Calculated properties

a free-standing (011) film of 12 cation layers cut from polar orthorhombic (Pca21) Hf0.5Zr0.5O2, polar axis c, Hf and Zr in alternate planes, with 1 × (F⁻ added on the positive face and O replaced by F on the negative face) per 37 Å² cell by r2SCAN+rVV10 (remark: not checked against measurements) -> spacing between cation layers 7 and 8 (counted from the polarization's positive face) 1.770 Å, spacing between cation layers 8 and 9 (counted from the polarization's positive face) 1.809 Å, spacing between cation layers 9 and 10 (counted from the polarization's positive face) 1.755 Å, spacing between cation layers 10 and 11 (counted from the polarization's positive face) 1.869 Å, spacing between cation layers 11 and 12 (counted from the polarization's positive face) 1.611 Å
gaseous WH4, name: tungsten tetrahydride by ωB97M-V//ωB97X-D3(BJ) -> W 5d share of the extra electron's orbital in the relaxed anion 69 %, H 1s share of the extra electron's orbital in the relaxed anion 24 %, share of the extra electron's orbital in the relaxed anion that lies outside the free atoms' occupied shells 8 %, root-mean-square radius of the extra electron's orbital in the relaxed anion 1.8 Å
clean NiSi(010) slab (Miller indices referred to the Pnma cell with b shortest), surface Si atom (bonded to 4 Ni and Si, and to S of the adsorbate; level with the adsorbate-free surface's top heavy atom) beside reacted MeSH (split into CH3S (on Si) and H (on Si)), coverage 0.89 per nm² by PBEsol ΔSCF on r2SCAN+rVV10 geometries (remark: its lab check passed, but had no case like this; the thin slab distorts; the surface is metastable, as it has a lower form; other products may be lower) -> core-level Si 2p3/2 binding energy (from the Fermi level, calibrated to one measured line) 99.74 eV, core-level Si 2p3/2 binding-energy shift (relative to the substrate's own line) -0.02 eV
reaction AlH3(N(CH3)3)* → AlH3* + N(CH3)3* on Al/Ni-terminated NiAl(110) precovered with 3.2 CH2CHCH2 per nm², 0.94 nm² cell by harmonic transition-state theory on RPBE//rev-vdW-DF2 (remark: only an estimate, as no saddle converged; may be too fast, as any rise to the separated fragments isn't counted) -> log10 of the forward rate constant in s⁻¹ (200 °C) 13.0, log10 of the forward rate constant in s⁻¹ (300 °C) 13.1, log10 of the forward rate constant in s⁻¹ (400 °C) 13.1, log10 of the reaction probability per collision from the gas (300 °C, if the layer doesn't block it) -4.7
one Mn atom on free-standing monolayer h-BN with a single N vacancy by HSE06+rVV10 on r2SCAN+rVV10 geometries (remark: the same calculation in r2SCAN+rVV10 missed its lab check; the top is a crossing of two electronic states) -> energy relative to the free atom (at the transition state for passing through) 1.09 eV, energy relative to an adatom on the pristine sheet (at the transition state for passing through) 1.27 eV
a-GaZnO (Ga:Zn = 1:2), Zn atom (bonded to 4 O; 3.67 Å from the defect) at an O vacancy holding two H (charge +2; as one H on metal and a hydroxyl; the missing O was bonded to 2 Ga and 1 Zn; nearest metals Ga at 1.8 Å, Ga at 1.9 Å, Zn at 2.3 Å, Zn at 2.7 Å and Zn at 3.6 Å) by r2SCAN (remark: such values missed their lab check; a learned potential made the glass) -> quadrupole coupling C_Q of ⁶⁷Zn -24.3 MHz, field-gradient asymmetry η 0.33
low-density amorphous InGaZnO4 (5.53 g/cm³), In atom (bonded to 5 O; 3.26 Å from the defect) at an O vacancy holding one H (charge +1; as H on metal; the missing O was bonded to 2 In and 1 Ga; nearest metals In at 2.0 Å, In at 2.2 Å, Ga at 2.9 Å, Ga at 3.1 Å and Zn at 3.2 Å) by LAK on r2SCAN geometries (remark: such values missed their lab check, which had only other elements; a learned potential made the glass) -> quadrupole coupling C_Q of ¹¹⁵In -71 MHz
hydroxylated wurtzite ZnO(0001), with 5.6 bridging OH per nm², surface Zn atom (bonded to 4 O; 1.3 Å below the adsorbate-free surface's top heavy atom; one of 2 alike) beside intact adsorbed acetic acid, coverage 0.92 per nm² by r2SCAN+rVV10 (remark: the slab has an unscreened polarization field; at best metastable, as a reacted form is lower; a bond of the surface opens) -> shortest bond length Zn-O 1.95 Å, longest bond length Zn-O 2.03 Å
wurtzite Al0.75Sc0.25N:Ti with 12.5% cation-site substitution and 4.17% of cation sites vacant for charge compensation, stress-free, one quasi-random Al28Sc12Ti6N48 cell by r2SCAN+rVV10 (remark: this method missed its lab check; functionals disagree widely) -> electromechanical coupling kt² 34.0 %
polar orthorhombic (Pca21) Hf0.5Zr0.5O2 with Gd on 6.25% of the cation sites and compensating vacancies on 1.56% of the O sites, (111) film at +2% biaxial strain, one quasi-random Hf15Zr15Gd2O63 cell, single domain, axis 1 the long one and 3 along the polarization as counted from fluorite by r2SCAN+rVV10 -> clamped-ion piezoelectric constant e33 0.57 C/m², internal-strain part of the piezoelectric constant e33 -2.05 C/m², clamped-ion elastic constant C33 411 GPa
a-In–Ga–Zn–O with cation ratio In:Ga:Zn = 2:2:1, Zn atom (bonded to 4 O at 1.90 to 2.13 Å), defect-free, quenched sample 5 by r2SCAN with semicore states (remark: such values missed their lab check; a learned potential made the glass) -> quadrupole coupling C_Q of ⁶⁷Zn -35.7 MHz
reaction CH3* → CH2* + H* on Si-terminated ZrSi2(021) (axes c < a < b) by r2SCAN+rVV10//rev-vdW-DF2 (remark: not checked against measurements) -> reaction energy (each species adsorbed separately) 0.30 eV
Ge (germanium) (Fd-3m), under a constant hydrostatic pressure of 4 GPa, in tension along [111], other stresses relaxed, stress and strain counted from the hydrostatic state by PBEsol (remark: not checked against measurements) -> ideal tensile strength (first peak of the true stress) 16.9 GPa, engineering tensile strain at the peak stress 20 %
gaseous IrHF3⁻, triplet, anion of: trifluorohydridoiridium by ωB97X-D3(BJ) -> largest F-Ir-H angle 180 degrees
beta-silicon nitride, Nb(Si), charge +1, no free-carrier scattering, 1e20 defects/cm³, 300 K, relaxation-time approximation by PBEsol (partly with r2SCAN force constants) + T-matrix and Boltzmann transport (remark: the same calculation in r2SCAN missed its lab check on dopants that give free carriers; the defect's scattering is probably a little low; may not be converged in the phonon mesh; this method makes the pure crystal's conductivity far too high) -> phonon frequency (below which 50% of the heat is carried) 3.1 THz, phonon mean free path (below which 50% of the heat is carried) 110 nm
gas-phase ion-pair formation e⁻ + IrCp(CO)(NH3) → IrCp(CO)⁻ + NH3⁺ + e⁻ by PBE0-D3(BJ)//ωB97X-D3(BJ) (remark: not checked against measurements) -> thermochemical threshold energy at 0 K 9.99 eV
free pair of neutral potassium and tungsten atoms, lowest electronic state found, relative to the separate atoms by scalar-relativistic r2SCAN (remark: not checked against measurements; lacks spin-orbit coupling, which matters here) -> interaction energy (1.6 Å apart) 12.77 eV, interaction energy (1.8 Å apart) 5.876 eV, interaction energy (2 Å apart) 2.690 eV, interaction energy (2.2 Å apart) 1.097 eV, interaction energy (2.4 Å apart) 0.182 eV, interaction energy (2.6 Å apart) -0.368 eV
monolayer MoS2, after replacing 5.7 S per nm² by 2 O each, reaction S(surface) + O2(g) → 2 O(surface) + 1/2 S2(g), 1.40 nm² cell by RPBE//r2SCAN+rVV10 (remark: not checked against measurements; a rebuilt layer, which a real surface needn't reach) -> mean reaction energy (from zero up to this coverage) -1.36 eV
clean W(110), reaction [C5H14NSi]* + HfCp2Cl2 → Cl* + [C5H14NSi]Hf(C5H5)2Cl* (HfCp2Cl2 = dichlorobis(cyclopentadienyl)hafnium) at a full inhibitor layer of (dimethylamino)trimethylsilane (bound by SiMe3(NMe2) → SiC5H14N* + ½ H2; 2.0 per nm²), 1.48 nm² cell by rev-vdW-DF2//r2SCAN+rVV10 (remark: not checked against measurements; the top may be a constrained point on the way into the layer) -> transition-state energy (relative to the separated reactants) 0.85 eV, activation barrier (from the adsorbed state) 1.36 eV
Si(100)-(2×1) surface with all dimers doubly occupied by Cl (one per dimer atom), one impact of a neutral 35 eV Ar atom, incident along the normal, on a line that passes 1.91 Å from Si 1.2 Å below the top and 0.14 Å from Si 2.5 Å below the top, slab at 0 K, depths below the host's highest atom, negative above it by r2SCAN molecular dynamics (remark: one trajectory, not a mean) -> distance from the projectile to its nearest atom (at 1 fs) 3.69 Å, distance from the projectile to its nearest atom (at 6 fs) 3.26 Å, distance from the projectile to its nearest atom (at 11 fs) 2.91 Å, distance from the projectile to its nearest atom (at 16.1 fs) 2.69 Å, distance from the projectile to its nearest atom (at 21.2 fs) 2.62 Å, distance from the projectile to its nearest atom (at 26.3 fs) 2.74 Å
Ta (tantalum) (Im-3m), O(i) migration, under 1 bar each of H2O and H2, as if the solution stayed dilute and no compound formed by r2SCAN+rVV10 + harmonic transition-state theory on rescaled r2SCAN geometries and vibrations (remark: the same calculation in r2SCAN missed its lab check on diffusivities; beyond the dilute limit, so only a formal value) -> log10 of the permeability in atoms/(m s) (100 °C) 32.6, log10 of the permeability in atoms/(m s) (400 °C) 27.1, log10 of the permeability in atoms/(m s) (800 °C) 24.8
the gas-phase dissociation NbO(NH2)⁺ → NbO + NH2⁺ by ωB97M-V//ωB97X-D3(BJ) (remark: not checked against measurements) -> dissociation energy at 0 K 7.94 eV
defective monoclinic Hf0.5Zr0.5O2 (P21/c) containing non-charge-compensated O vacancies, 6.25% of O sites, stress-free, one quasi-random Hf16Zr16O60 cell by LDA (remark: not checked against measurements) -> shortest edge of the pseudocubic cell 5.043 Å, middle edge of the pseudocubic cell 5.168 Å, longest edge of the pseudocubic cell 5.175 Å
gaseous Co(MeCp)(CO)2⁺, doublet, cation of: dicarbonyl(methylcyclopentadienyl)cobalt by ωB97X-D3(BJ) -> shortest Co-C distance (center to ligand) 1.857 Å, longest Co-C distance (center to ligand) 2.140 Å, C-Co-C angle 101 degrees, C-Co-MeCp angle 126 degrees